- Li2(HF)2(HF2)2·H2O in C2, orbitals: F H Li O: r2SCAN+rVV10 share of O p at the bottom of a free layer's empty states 0.0 %